Simulation summary

We ran LDA on Ga1 Se1 [F-43m] (remark: doubtful: it includes the strain energy of another functional's geometry) and found that its energy relative to the I4/mmm phase is 261.3 meV atom⁻¹.